Computed values

Calculations on rhombohedral LaAg3AuIn (space group R3m) with HSE06 hybrid DFT yield a calculated band gap of 0.28 eV.